Simulation summary

At the r2SCAN+rVV10 level, indium replacing molybdenum (In_Mo) in molybdenum trioxide-II (1 of 8 replaced) shows a lattice constant a of 3.923 Å, a lattice constant b of 3.689 Å, a lattice constant c of 7.089 Å, a mean distance from the doped site to its 4 nearest neighbours of 2.091 Å and a change in volume per atom of 0.691 %.
At the r²SCAN level, potassium replacing lanthanum (K_La) in lanthanum gold zinc silicide La₂AuZnSi₂ in #187 (1 of 8 replaced) shows a lattice constant a of 4.292 Å, a lattice constant c of 8.774 Å, a mean distance from the doped site to its 12 nearest neighbours of 3.372 Å and a change in volume per atom of 0.662 %.
According to r²SCAN, Ge₆TeSe₅ in #8 has a lattice constant a of 7.585 Å, a lattice constant b of 11.88 Å, a lattice constant c of 6.863 Å, a density of 5.397 g/cm³, a mean distance to the nearest neighbour of 2.623 Å and a β of the conventional cell of 107.5 °.
According to r²SCAN, platinum replacing nickel (Pt_Ni) in palladium nickel fluoride PdNiF₆ in #148 (1 of 4 replaced) has a lattice constant a of 4.930 Å, a lattice constant c of 13.67 Å, a mean distance from the doped site to its 6 nearest neighbours of 1.936 Å and a change in volume per atom of 2.998 %.
According to GGA-PBEsol, a thin (010)-oriented layer of intermetallic SrMg₅In₆ (~7 Å slab cut parallel to the {110} planes of the tetragonal parent structure) has a lattice constant a of 4.709 Å, a lattice constant b of 8.628 Å, a mean distance to the nearest neighbour of 3.132 Å and a height between the outermost atoms of 5.017 Å.
According to GGA-PBEsol, the calcium niobium oxide CaNb₃O₈ in #8 has a lattice constant a of 13.15 Å, a lattice constant b of 3.897 Å and a lattice constant c of 6.910 Å.
According to GGA-PBEsol, intermetallic NbV₅ in #10 has a lattice constant a of 4.261 Å, a lattice constant b of 3.009 Å, a lattice constant c of 6.774 Å, a density of 7.000 g/cm³, a mean distance to the nearest neighbour of 2.531 Å and a mean distance from Nb to its 14 nearest neighbours of 2.822 Å.
At the r²SCAN level, Pb₃CdSeTe₃ in #38 shows a lattice constant a of 4.438 Å, a lattice constant b of 8.904 Å and a lattice constant c of 13.06 Å.
According to r²SCAN, Hg substituting for Zn (site 2 of 2) in MgCd2Zn2O5 in Cm (1 in 6) has a lattice constant a of 11.20 Å, a lattice constant b of 3.372 Å, a lattice constant c of 8.355 Å, a mean distance from the doped site to its 4 nearest neighbours of 2.253 Å and a change in volume per atom of 2.661 %.
At the r²SCAN level, indium replacing tin (In_Sn) (site 1 of 3) in ordered Si₀.₅Ge₀.₁₂₅Sn₀.₃₇₅ in #156 (with 16.7% indium) shows a lattice constant a of 4.146 Å, a lattice constant c of 13.80 Å, a mean distance from the doped site to its 4 nearest neighbours of 2.607 Å and a change in volume per atom of -0.020 %.
At the r²SCAN level, the indium aluminum nitride In₃Al₄N₇ in #44 shows a lattice constant a of 3.258 Å, a lattice constant b of 23.46 Å and a lattice constant c of 4.544 Å.
According to r²SCAN, TaPd6Zn in P4/mmm has a lattice constant a of 3.917 Å, a lattice constant c of 7.763 Å, a density of 12.34 g/cm³, a mean distance to the nearest neighbour of 2.746 Å and a mean distance from Ta to its 12 nearest neighbours of 2.749 Å.
At the r²SCAN level, Pt3BSi8P6 in P1 (far pair) shows a lattice constant a of 8.346 Å, a lattice constant b of 9.074 Å, a lattice constant c of 9.507 Å and a shortest distance between the two B atoms of 4.311 Å.
According to r²SCAN, sulfur replacing arsenic (S_As) (site 1 of 2) in Ga₃NPAs in #156 (1 of 8 replaced) has a lattice constant a of 3.702 Å, a lattice constant c of 18.16 Å, a mean distance from the doped site to its 4 nearest neighbours of 2.411 Å and a change in volume per atom of 0.238 %.
According to r²SCAN, copper replacing zinc (Cu_Zn) in Ra₂ZnTeO₆ in #225 (1 of 4 replaced) has a lattice constant a of 8.277 Å, a mean distance from the doped site to its 6 nearest neighbours of 2.190 Å and a change in volume per atom of 0.017 %.
At the r²SCAN level, gold replacing palladium (Au_Pd) (site 1 of 2) in D022 Pd₃In (1 of 24 replaced) shows a lattice constant a of 4.139 Å, a lattice constant c of 7.508 Å, a mean distance from the doped site to its 12 nearest neighbours of 2.855 Å and a change in volume per atom of 0.549 %.